crystal	space group	case	theory	result
trigonal Mn₃TeCl₄	No. 156	transition: Curie	r2SCAN+U+rVV10 fit to orders	Curie–Weiss temperature ΘCW from exchange parameters fitted to magnetic orderings -147 K; magnon band width W_mag (fit to spin configurations) 31 meV
monoclinic NaIrTe₄	No. 14	-	r2SCAN	volume per atom 27.0 Å^3/atom
Nb7Ni6	R-3m	-	r2SCAN	ΔHf -0.21 eV/atom
monoclinic Ba₂VO₃F₃	No. 8	-	r2SCAN	ρ 5.31 g/cc; formation energy with respect to competing phases 30 meV per atom; crystal binding energy relative to isolated atoms 5.70 eV/atom